Compound & Space group & Case & Functional & Volume [Å³ per atom] \\
\hline
AlPd2Y & P63/mmc & at 9 GPa & PBEsol & 17.1 \\
MnGe4 & Im-3m & - & PET-OMat-S (machine-learned potential) & 18.4 \\
In3LiSb2Te2 & P-4m2 & - & SevenNet-0 (machine-learned potential) & 35.2 \\
chalcopyrite AlGaN2 & - & -1.5% biaxial strain in the (001) plane & r2SCAN & 10.7 \\